formula; space group; theory; result
La2Ag3Zn; Pmm2; DFT (r2SCAN); "bare conduction-electron plasma energy E_p 3.91 eV; minimum unscreened plasma energy over polarizations 3.55 eV; lowest plasmon frequency 10.78 eV; negative of the ratio of the real to the imaginary part of the permittivity at 633 nm 1.2; solar absorptance at zero transmittance 31 %; VLT (10 nm film) 42 %"
CaPtGa₂Al; Imm2, #44; DFT (r2SCAN); "bare conduction-electron plasma energy E_p 5.90 eV; minimum unscreened plasma energy over polarizations 5.73 eV; lowest plasmon frequency 13.90 eV; negative of the ratio of the real to the imaginary part of the permittivity at 633 nm 0.55; solar absorptance at zero transmittance 34 %; VLT (10 nm film) 26 %"
Heusler Ni2ZrGa; Fm-3m; DFT (r2SCAN); "bare conduction-electron plasma energy E_p 4.25 eV; lowest plasmon frequency 16.05 eV; solar absorptance at zero transmittance 48 %; VLT (10 nm film) 29 %; interband ε_2 averaged over 800–2500 nm 27"
Nb₄AuC₃; P6₃/mmc, #194; DFT (r2SCAN); "bare conduction-electron plasma energy E_p 3.81 eV; minimum unscreened plasma energy over polarizations 2.59 eV; lowest plasmon frequency 17.18 eV; negative of the ratio of the real to the imaginary part of the permittivity at 633 nm 0.12; solar absorptance at zero transmittance 40 %; VLT (10 nm film) 20 %"
ordered LaGa₂.₅Al₁.₅; Ibam, #72; DFT (r2SCAN); "bare conduction-electron plasma energy E_p 3.78 eV; minimum unscreened plasma energy over polarizations 2.92 eV; lowest plasmon frequency 13.44 eV; negative of the ratio of the real to the imaginary part of the permittivity at 633 nm 0.21; solar absorptance at zero transmittance 34 %; VLT (10 nm film) 16 %"
BaMgGa₃; I-4m2, #119; DFT (r2SCAN); "bare conduction-electron plasma energy E_p 4.05 eV; minimum unscreened plasma energy over polarizations 3.25 eV; lowest plasmon frequency 11.69 eV; solar absorptance at zero transmittance 43 %; VLT (10 nm film) 19 %; hyperbolic bandwidth 0.00 eV"
Pa₂Os₃Si; R-3m, #166; DFT (r2SCAN); "bare conduction-electron plasma energy E_p 3.06 eV; minimum unscreened plasma energy over polarizations 2.58 eV; lowest plasmon frequency 17.57 eV; solar absorptance at zero transmittance 37 %; VLT (10 nm film) 13 %; hyperbolic bandwidth 0.00 eV"
LaNiP; P6₃/mmc, #194; DFT (r2SCAN); "bare conduction-electron plasma energy E_p 2.36 eV; minimum unscreened plasma energy over polarizations 1.29 eV; lowest plasmon frequency 14.50 eV; solar absorptance at zero transmittance 55 %; VLT (10 nm film) 33 %; hyperbolic bandwidth 0.12 eV"
La₂ScPt₄Sn₃; P-4m2, #115; DFT (r2SCAN); "bare conduction-electron plasma energy E_p 3.15 eV; minimum unscreened plasma energy over polarizations 2.51 eV; lowest plasmon frequency 12.81 eV; solar absorptance at zero transmittance 48 %; VLT (10 nm film) 37 %; hyperbolic bandwidth 0.00 eV"
Cu₇ZnAl₄; P-1, #2; DFT (r2SCAN); "bare conduction-electron plasma energy E_p 7.05 eV; minimum unscreened plasma energy over polarizations 6.63 eV; lowest plasmon frequency 15.39 eV; negative of the ratio of the real to the imaginary part of the permittivity at 633 nm 0.32; solar absorptance at zero transmittance 30 %; VLT (10 nm film) 19 %"
BaRh₂P₂; C2/c, #15; DFT (r2SCAN); "bare conduction-electron plasma energy E_p 2.43 eV; minimum unscreened plasma energy over polarizations 2.02 eV; lowest plasmon frequency 13.55 eV; solar absorptance at zero transmittance 50 %; VLT (10 nm film) 35 %; hyperbolic bandwidth 0.00 eV"
Sr₃Cu₆Ga₅; Immm, #71; DFT (r2SCAN); "bare conduction-electron plasma energy E_p 4.31 eV; minimum unscreened plasma energy over polarizations 3.80 eV; lowest plasmon frequency 12.15 eV; negative of the ratio of the real to the imaginary part of the permittivity at 633 nm 0.58; solar absorptance at zero transmittance 34 %; VLT (10 nm film) 34 %"
Hf₂PdAl₃; P6₃/mmc, #194; DFT (r2SCAN); "bare conduction-electron plasma energy E_p 3.58 eV; minimum unscreened plasma energy over polarizations 3.00 eV; lowest plasmon frequency 18.20 eV; solar absorptance at zero transmittance 44 %; VLT (10 nm film) 25 %; hyperbolic bandwidth 0.00 eV"
Hf₂AlSn₃; Amm2, #38; DFT (r2SCAN); "bare conduction-electron plasma energy E_p 3.52 eV; minimum unscreened plasma energy over polarizations 2.78 eV; lowest plasmon frequency 15.96 eV; solar absorptance at zero transmittance 44 %; VLT (10 nm film) 18 %; hyperbolic bandwidth 0.00 eV"
La₂Ir₄SnAs₃; P-4m2, #115; DFT (r2SCAN); "bare conduction-electron plasma energy E_p 3.57 eV; minimum unscreened plasma energy over polarizations 3.50 eV; lowest plasmon frequency 16.03 eV; solar absorptance at zero transmittance 50 %; VLT (10 nm film) 30 %; hyperbolic bandwidth 0.00 eV"
LaZnSi; I-4m2; DFT (r2SCAN); "bare conduction-electron plasma energy E_p 2.95 eV; minimum unscreened plasma energy over polarizations 2.89 eV; lowest plasmon frequency 13.58 eV; solar absorptance at zero transmittance 51 %; VLT (10 nm film) 27 %; hyperbolic bandwidth 0.00 eV"
BaAuIn; P-6m2, #187; DFT (r2SCAN); "bare conduction-electron plasma energy E_p 4.59 eV; minimum unscreened plasma energy over polarizations 4.31 eV; lowest plasmon frequency 2.94 eV; optical transparency window width ΔE above the plasmon 0.00 eV; negative of the ratio of the real to the imaginary part of the permittivity at 633 nm 0.74; solar absorptance at zero transmittance 38 %"
Sc₅Ga₂Sn₂; Cmce, #64; DFT (r2SCAN); "bare conduction-electron plasma energy E_p 1.97 eV; minimum unscreened plasma energy over polarizations 1.72 eV; lowest plasmon frequency 14.20 eV; negative of the ratio of the real to the imaginary part of the permittivity at 633 nm 0.10; solar absorptance at zero transmittance 46 %; VLT (10 nm film) 36 %"
CaY₃Rh₄; P4/mmm, #123; DFT (r2SCAN); "bare conduction-electron plasma energy E_p 5.45 eV; lowest plasmon frequency 10.52 eV; negative of the ratio of the real to the imaginary part of the permittivity at 633 nm 0.61; solar absorptance at zero transmittance 39 %; VLT (10 nm film) 45 %; hyperbolic bandwidth 0.00 eV"
Sr₂MgIn₃; Cm, #8; DFT (r2SCAN); "bare conduction-electron plasma energy E_p 3.08 eV; minimum unscreened plasma energy over polarizations 2.38 eV; lowest plasmon frequency 10.83 eV; negative of the ratio of the real to the imaginary part of the permittivity at 633 nm 0.17; solar absorptance at zero transmittance 43 %; VLT (10 nm film) 20 %"
Ru5CuGa6; Immm; DFT (r2SCAN); "bare conduction-electron plasma energy E_p 4.05 eV; minimum unscreened plasma energy over polarizations 3.16 eV; lowest plasmon frequency 19.73 eV; solar absorptance at zero transmittance 46 %; VLT (10 nm film) 28 %; hyperbolic bandwidth 0.00 eV"
MgZnGa3; P21/m; DFT (r2SCAN); "bare conduction-electron plasma energy E_p 7.20 eV; minimum unscreened plasma energy over polarizations 6.25 eV; lowest plasmon frequency 13.26 eV; negative of the ratio of the real to the imaginary part of the permittivity at 633 nm 1.2; solar absorptance at zero transmittance 18 %; VLT (10 nm film) 10 %"
CaPdAl11; C2/m; DFT (r2SCAN); "bare conduction-electron plasma energy E_p 6.28 eV; minimum unscreened plasma energy over polarizations 5.00 eV; lowest plasmon frequency 15.20 eV; negative of the ratio of the real to the imaginary part of the permittivity at 633 nm 0.85; solar absorptance at zero transmittance 20 %; VLT (10 nm film) 11 %"
Ba3Ga4Sn4; Immm; DFT (r2SCAN); "bare conduction-electron plasma energy E_p 3.47 eV; minimum unscreened plasma energy over polarizations 1.73 eV; lowest plasmon frequency 11.03 eV; solar absorptance at zero transmittance 46 %; VLT (10 nm film) 22 %; hyperbolic bandwidth 0.00 eV"
Ba₂Ag₃GaGe₄; P-4m2, #115; DFT (r2SCAN); "bare conduction-electron plasma energy E_p 4.20 eV; minimum unscreened plasma energy over polarizations 2.43 eV; lowest plasmon frequency 11.98 eV; solar absorptance at zero transmittance 42 %; VLT (10 nm film) 32 %; hyperbolic bandwidth 0.00 eV"
Y₂NiRuAl; Imm2, #44; DFT (r2SCAN); "bare conduction-electron plasma energy E_p 3.36 eV; minimum unscreened plasma energy over polarizations 2.43 eV; lowest plasmon frequency 13.66 eV; solar absorptance at zero transmittance 42 %; VLT (10 nm film) 22 %; hyperbolic bandwidth 0.00 eV"
Sc₅WRu₆; Cmmm, #65; DFT (r2SCAN); "bare conduction-electron plasma energy E_p 5.43 eV; minimum unscreened plasma energy over polarizations 5.27 eV; lowest plasmon frequency 11.70 eV; solar absorptance at zero transmittance 44 %; VLT (10 nm film) 19 %; hyperbolic bandwidth 0.00 eV"
IrCuAl₂; Cmme, #67; DFT (r2SCAN); "bare conduction-electron plasma energy E_p 1.95 eV; minimum unscreened plasma energy over polarizations 1.76 eV; lowest plasmon frequency 20.18 eV; onset of interband transitions 0.64 eV; solar absorptance at zero transmittance 50 %; VLT (10 nm film) 18 %"
La₂Cu₃Zn₅; Ibam, #72; DFT (r2SCAN); "bare conduction-electron plasma energy E_p 3.06 eV; minimum unscreened plasma energy over polarizations 2.43 eV; lowest plasmon frequency 12.58 eV; negative of the ratio of the real to the imaginary part of the permittivity at 633 nm 0.65; solar absorptance at zero transmittance 34 %; VLT (10 nm film) 29 %"
Mg2PdIn; P63/mmc; DFT (r2SCAN); "bare conduction-electron plasma energy E_p 6.24 eV; minimum unscreened plasma energy over polarizations 4.84 eV; lowest plasmon frequency 12.58 eV; negative of the ratio of the real to the imaginary part of the permittivity at 633 nm 0.35; solar absorptance at zero transmittance 34 %; VLT (10 nm film) 25 %"
La3Ag4Au4; Immm; DFT (r2SCAN); "bare conduction-electron plasma energy E_p 3.82 eV; minimum unscreened plasma energy over polarizations 3.36 eV; lowest plasmon frequency 10.68 eV; negative of the ratio of the real to the imaginary part of the permittivity at 633 nm 0.70; solar absorptance at zero transmittance 37 %; VLT (10 nm film) 42 %"
BaNbRhAs₂; I-4m2, #119; DFT (r2SCAN); "bare conduction-electron plasma energy E_p 1.95 eV; minimum unscreened plasma energy over polarizations 1.29 eV; lowest plasmon frequency 12.37 eV; solar absorptance at zero transmittance 58 %; VLT (10 nm film) 26 %; hyperbolic bandwidth 0.00 eV"